Simulation summary

Calculations on the reaction MoH2Cp2* → MoH2(cyclo[CCHCHCHCH])(Cp)* + H* on Mo(110) precovered with 1.1 (Cp) per nm² (1.75 nm² cell) with harmonic transition-state theory on r²SCAN+rVV10//rev-vdW-DF2 (remark: the same calculation in rev-vdW-DF2 missed its lab check on clean surfaces' barriers; it may split as it lands; may be too fast, as any rise to the separated fragments isn't counted) yield a log10 of the forward rate constant in s⁻¹ (200 °C) of 4.3, a log10 of the forward rate constant in s⁻¹ (300 °C) of 5.9 and a log10 of the forward rate constant in s⁻¹ (400 °C) of 7.0. Calculations on the reaction CH3NCCH2* → CH3NCCH* + H* on Ru(10-11) with harmonic transition-state theory on r²SCAN+rVV10//rev-vdW-DF2 (remark: the same calculation in rev-vdW-DF2 missed its lab check on barriers) yield a log10 of the forward rate constant in s⁻¹ (200 °C) of 9.8, a log10 of the forward rate constant in s⁻¹ (300 °C) of 10.4, a log10 of the forward rate constant in s⁻¹ (400 °C) of 10.8, a log10 of the backward rate constant in s⁻¹ (300 °C, per site at unit coverages) of 5.2 and a log10 of the reaction probability per collision from the gas (300 °C) of 0.0. With harmonic transition-state theory on RPBE//rev-vdW-DF2, we obtain for the reaction HCl* → Cl* + H* on Rh(111) precovered with 6.0 I per nm² (1.01 nm² cell) (remark: the reactant is unbound in this method, so this means little) a log10 of the forward rate constant in s⁻¹ (200 °C) of 8.7, a log10 of the forward rate constant in s⁻¹ (300 °C) of 9.2 and a log10 of the forward rate constant in s⁻¹ (400 °C) of 9.6. Calculations on the AlBrCl2* → AlCl2* + Br* step on the Al-terminated γ-TiAl(110) slab with harmonic transition-state theory on optB88-vdW//rev-vdW-DF2 (remark: the same calculation in rev-vdW-DF2 missed its lab check on barriers) yield a log10 of the forward rate constant in s⁻¹ (200 °C) of 11.1, a log10 of the forward rate constant in s⁻¹ (300 °C) of 11.4, a log10 of the forward rate constant in s⁻¹ (400 °C) of 11.6, a log10 of the backward rate constant in s⁻¹ (300 °C, per site at unit coverages) of 11.7 and a log10 of the reaction probability per collision from the gas (300 °C) of 0.0. With harmonic transition-state theory on RPBE//rev-vdW-DF2, we obtain for the elementary step MoCl5* + SiH3* → MoCl4* + SiH3Cl* on Si-terminated Mo3Si(110) (remark: close to its periodic image, so may depend on the cell's size) a log10 of the forward rate constant in s⁻¹ (200 °C, per site at unit coverages) of -0.7, a log10 of the forward rate constant in s⁻¹ (300 °C, per site at unit coverages) of 1.6, a log10 of the forward rate constant in s⁻¹ (400 °C, per site at unit coverages) of 3.2 and a log10 of the backward rate constant in s⁻¹ (300 °C, per site at unit coverages) of -2.9. Calculations on the reaction Mo((CH3)3CN)2(N(CH3)2)2* → Mo((CH3)3CN)(N(CH3)2)2* + (CH3)3CN* on Si-terminated hexagonal MoSi2(10-11) with harmonic transition-state theory on optB88-vdW//rev-vdW-DF2 (remark: the same calculation in rev-vdW-DF2 missed its lab check on barriers; the saddle has no imaginary mode on a rigid slab) yield a log10 of the forward rate constant in s⁻¹ (200 °C) of 6.0, a log10 of the forward rate constant in s⁻¹ (300 °C) of 7.1, a log10 of the forward rate constant in s⁻¹ (400 °C) of 7.9, a log10 of the backward rate constant in s⁻¹ (300 °C, per site at unit coverages) of -6.2 and a log10 of the reaction probability per collision from the gas (300 °C) of 0.0. Calculations on the reaction Ru(tmm)(CO)* → Ru(tmm)* + CO* on Ru/Si-terminated CsCl-type RuSi(110) (tmm: trimethylenemethane) with harmonic transition-state theory on rev-vdW-DF2 (remark: this method missed its lab check on barriers) yield a log10 of the forward rate constant in s⁻¹ (200 °C) of 6.7, a log10 of the forward rate constant in s⁻¹ (300 °C) of 7.8, a log10 of the forward rate constant in s⁻¹ (400 °C) of 8.6 and a log10 of the backward rate constant in s⁻¹ (300 °C, per site at unit coverages) of 10.5. Calculations on the step in which adsorbed NH3 and adsorbed O react to give adsorbed NH2 and adsorbed OH on Ni(111) with harmonic transition-state theory on r²SCAN+rVV10//rev-vdW-DF2 (remark: the same calculation in rev-vdW-DF2 missed its lab check on barriers; a lower minimum lies just before the saddle) yield a log10 of the forward rate constant in s⁻¹ (200 °C, per site at unit coverages) of 5.3, a log10 of the forward rate constant in s⁻¹ (300 °C, per site at unit coverages) of 6.7 and a log10 of the forward rate constant in s⁻¹ (400 °C, per site at unit coverages) of 7.6. Calculations on the H-elimination step cyclo[CH2CH2CH2CH2CH]* → cyclo[CH2CH2CH2CHCH]* + H* on an Ir(111) slab with harmonic transition-state theory on r²SCAN+rVV10//rev-vdW-DF2 (remark: the same calculation in rev-vdW-DF2 missed its lab check on barriers) yield a log10 of the forward rate constant in s⁻¹ (200 °C) of 10.8, a log10 of the forward rate constant in s⁻¹ (300 °C) of 11.2, a log10 of the forward rate constant in s⁻¹ (400 °C) of 11.5 and a log10 of the backward rate constant in s⁻¹ (300 °C, per site at unit coverages) of 6.1. Calculations on bond cleavage in Mo(NH)Cl2* yielding MoNCl2* and H* on the Mo/N-terminated (001) facet of β-phase Mo2N with harmonic transition-state theory on r²SCAN+rVV10//rev-vdW-DF2 (remark: the same calculation in rev-vdW-DF2 missed its lab check on barriers; the barrier may be too low, as DFT didn't follow the whole path) yield a log10 of the forward rate constant in s⁻¹ (200 °C) of 4.1, a log10 of the forward rate constant in s⁻¹ (300 °C) of 5.6, a log10 of the forward rate constant in s⁻¹ (400 °C) of 6.6 and a log10 of the backward rate constant in s⁻¹ (300 °C, per site at unit coverages) of 4.3. With harmonic transition-state theory on r²SCAN+rVV10//rev-vdW-DF2, we obtain for the reaction SiH4* + Cl* → SiH3* + HCl* on Co/Si-terminated CoSi(100) (remark: the same calculation in rev-vdW-DF2 missed its lab check on barriers; the slab's lower magnetic state isn't used) a log10 of the forward rate constant in s⁻¹ (200 °C, per site at unit coverages) of 5.5, a log10 of the forward rate constant in s⁻¹ (300 °C, per site at unit coverages) of 6.8, a log10 of the forward rate constant in s⁻¹ (400 °C, per site at unit coverages) of 7.7 and a log10 of the backward rate constant in s⁻¹ (300 °C, per site at unit coverages) of 11.1. Calculations on the step in which adsorbed CH3C(N)NC(CH2)CH2O and adsorbed O react to give adsorbed CH3C(N)NC(CH2)CHO and adsorbed OH on Cu(111) with harmonic transition-state theory on optB88-vdW//rev-vdW-DF2 (remark: the same calculation in rev-vdW-DF2 missed its lab check on barriers) yield a log10 of the forward rate constant in s⁻¹ (200 °C, per site at unit coverages) of 2.3, a log10 of the forward rate constant in s⁻¹ (300 °C, per site at unit coverages) of 4.2, a log10 of the forward rate constant in s⁻¹ (400 °C, per site at unit coverages) of 5.5 and a log10 of the backward rate constant in s⁻¹ (300 °C, per site at unit coverages) of 2.5.